First-principles data

AgZn2GaTe4 (I-42m) was studied in r²SCAN+rVV10 shifted to the HSE06 gap, where its refractive index at 589 nm (across c) equals 3.34 and its refractive index at 589 nm (along c) equals 3.32. Within r²SCAN+U shifted to the HSE06 gap, Sn2FeMgO6 (P1) is found to have a refractive index at 589 nm (at 29° from c) of 1.97, a refractive index at 589 nm (at 50° from b) of 2.01 and a refractive index at 589 nm (at 22° from a) of 2.02. Within r²SCAN shifted to the HSE06 gap, NaLiRhF5 (C2/c) is found to have a refractive index at 589 nm (along b) of 1.56, a refractive index at 589 nm (nearly perpendicular to the bc plane) of 1.57 and a refractive index at 589 nm (at 4° from c) of 1.66. Within r²SCAN+rVV10 shifted to the HSE06 gap, RuNaCl5 (C2/c) is found to have a refractive index at 589 nm (at 33° from a) of 2.35, a refractive index at 589 nm (at 49° from c) of 2.46 and a refractive index at 589 nm (along b) of 3.00. Ca4Hf4O11 (Pm) was studied in r²SCAN shifted to the HSE06 gap, where its refractive index at 589 nm (at 43° from a) equals 2.31, its refractive index at 589 nm (along b) equals 2.45 and its refractive index at 589 nm (at 43° from c) equals 2.49. lautarite Ca(IO3)2 (P21/c) was studied in r²SCAN shifted to the HSE06 gap, where its refractive index at 589 nm (nearly perpendicular to the ab plane) equals 1.86, its refractive index at 589 nm (along b) equals 1.98 and its refractive index at 589 nm (at 6° from a) equals 2.02. Experimentally, Ca(IO3)2 (P21/c) has a refractive index of 1.84 (lautarite, at 589 nm). TiCl2 (titanium dichloride) (Pc) was studied in r²SCAN+U+rVV10 shifted to the HSE06 gap, where its refractive index at 589 nm (perpendicular to the bc plane) equals 1.99, its refractive index at 589 nm (along c) equals 2.62 and its refractive index at 589 nm (along b) equals 2.74. Rb2MoIBr5 (I4mm) was studied in r²SCAN+U+rVV10 shifted to the HSE06 gap, where its refractive index at 589 nm (across c) equals 2.70 and its refractive index at 589 nm (along c) equals 2.09. NiRb2HCl6 (C2/m) was studied in r²SCAN+U+rVV10 shifted to the HSE06 gap, where its refractive index at 589 nm (nearly perpendicular to the bc plane) equals 2.14, its refractive index at 589 nm (along b) equals 2.63 and its refractive index at 589 nm (at 5° from c) equals 2.76. Within r²SCAN shifted to the HSE06 gap, Bi2SrO4 (I41) is found to have a refractive index at 589 nm (across c) of 2.26 and a refractive index at 589 nm (along c) of 2.20. Within r²SCAN+U shifted to the HSE06 gap, CoO2 (cobalt dioxide) (Pnma) is found to have a refractive index at 589 nm (along a) of 4.10, a refractive index at 589 nm (along b) of 3.78 and a refractive index at 589 nm (along c) of 4.13. NiY2BaO5 (Immm) was studied in r²SCAN+U shifted to the HSE06 gap, where its refractive index at 589 nm (along a) equals 2.05, its refractive index at 589 nm (along b) equals 2.04 and its refractive index at 589 nm (along c) equals 2.08. Within r²SCAN shifted to the HSE06 gap+SOC, UTl2S2Br4 (C2/m) is found to have a refractive index at 589 nm (along b) of 2.36, a refractive index at 589 nm (nearly perpendicular to the ab plane) of 2.43 and a refractive index at 589 nm (at 10° from a) of 2.61. Within r²SCAN+rVV10 shifted to the HSE06 gap, MgCa2BaCl8 (P2/m) is found to have a refractive index at 589 nm (at 13° from a) of 1.69, a refractive index at 589 nm (at 14° from c) of 1.70 and a refractive index at 589 nm (along b) of 1.72. Within r²SCAN+rVV10 shifted to the HSE06 gap, MoNbS4 (Pm) is found to have a refractive index at 589 nm (perpendicular to the ab plane) of 2.57, a refractive index at 589 nm (along a) of 3.26 and a refractive index at 589 nm (along b) of 3.50. Within r²SCAN+rVV10 shifted to the HSE06 gap, Cs3HBr2 (P-3m1) is found to have a refractive index at 589 nm (across c) of 1.67 and a refractive index at 589 nm (along c) of 1.68. Within r²SCAN+rVV10 shifted to the HSE06 gap, C11H7BF9N3 (P21) is found to have a refractive index at 589 nm (at 21° from a) of 1.50, a refractive index at 589 nm (along b) of 1.63 and a refractive index at 589 nm (at 32° from c) of 1.76. Sr6As3N (P21/c) was studied in r²SCAN+rVV10 shifted to the HSE06 gap, where its refractive index at 589 nm (at 27° from c) equals 3.15, its refractive index at 589 nm (at 62° from a) equals 3.43 and its refractive index at 589 nm (along b) equals 3.57. Within r²SCAN+U shifted to the HSE06 gap, MnZnTeO6 (P-31c) is found to have a refractive index at 589 nm (across c) of 2.31 and a refractive index at 589 nm (along c) of 2.12. Ga4CaO7 (C2/c) was studied in r²SCAN shifted to the HSE06 gap, where its refractive index at 589 nm (at 6° from a) equals 1.73, its refractive index at 589 nm (along b) equals 1.75 and its refractive index at 589 nm (nearly perpendicular to the ab plane) equals 1.76. C18H16O5S (P-1) was studied in r²SCAN+rVV10 shifted to the HSE06 gap, where its refractive index at 589 nm (at 40° from a) equals 1.61, its refractive index at 589 nm (nearly perpendicular to the ac plane) equals 1.91 and its refractive index at 589 nm (at 34° from c) equals 2.11. MoFeO4F (C2/c) was studied in r²SCAN+U shifted to the HSE06 gap, where its refractive index at 589 nm (along c) equals 2.00, its refractive index at 589 nm (along b) equals 2.06 and its refractive index at 589 nm (perpendicular to the bc plane) equals 2.13. Within r²SCAN+rVV10 shifted to the HSE06 gap, ZrCl3 (C2/m) is found to have a refractive index at 589 nm (at 22° from c) of 1.99, a refractive index at 589 nm (at 22° from a) of 2.14 and a refractive index at 589 nm (along b) of 2.92. Sb6O5F8 (P1) was studied in r²SCAN+rVV10 shifted to the HSE06 gap, where its refractive index at 589 nm (nearly perpendicular to the ac plane) equals 1.87, its refractive index at 589 nm (at 26° from c) equals 1.88 and its refractive index at 589 nm (at 11° from a) equals 1.97. PaScCd2O6 (R3) was studied in r²SCAN shifted to the HSE06 gap, where its refractive index at 589 nm (across c) equals 2.13 and its refractive index at 589 nm (along c) equals 2.10. Mn2Co3Li7O12 (C2/m) was studied in r²SCAN+U shifted to the HSE06 gap, where its refractive index at 589 nm (perpendicular to the ab plane) equals 2.17, its refractive index at 589 nm (along a) equals 2.36 and its refractive index at 589 nm (along b) equals 2.36. Ca4Bi2Te (I-42d) was studied in r²SCAN+rVV10 shifted to the HSE06 gap, where its refractive index at 589 nm (across c) equals 4.39 and its refractive index at 589 nm (along c) equals 4.60. SnCrO4 (C2/m) was studied in r²SCAN+U shifted to the HSE06 gap, where its refractive index at 589 nm (at 27° from a) equals 2.32, its refractive index at 589 nm (along b) equals 2.69 and its refractive index at 589 nm (at 28° from c) equals 3.57. Within r²SCAN+rVV10 shifted to the HSE06 gap, C5H12Br3Cu2N (P-1) is found to have a refractive index at 589 nm (perpendicular to the ab plane) of 1.79, a refractive index at 589 nm (at 5° from b) of 1.83 and a refractive index at 589 nm (nearly perpendicular to the bc plane) of 1.84. Within r²SCAN shifted to the HSE06 gap, alpha′-aluminum hydride is found to have a refractive index at 589 nm (along a) of 1.91, a refractive index at 589 nm (along b) of 1.90 and a refractive index at 589 nm (along c) of 1.91. Within r²SCAN shifted to the HSE06 gap+SOC, FrLiCdPo2 (I-4m2) is found to have a refractive index at 589 nm (across c) of 3.20 and a refractive index at 589 nm (along c) of 2.93. Within r²SCAN+U+rVV10 shifted to the HSE06 gap, Ga2MnCl4 (Pbam) is found to have a refractive index at 589 nm (along a) of 2.16, a refractive index at 589 nm (along b) of 2.12 and a refractive index at 589 nm (along c) of 2.16.